We ran r2SCAN0 on ordered SrTe₀.₅S₀.₅ (space group P4/mmm, No. 123) (remark: doubtful: it includes the strain energy of another functional's geometry) and found that its mixing enthalpy with respect to Fm-3m SrTe and Fm-3m SrS is 106.0 meV/atom.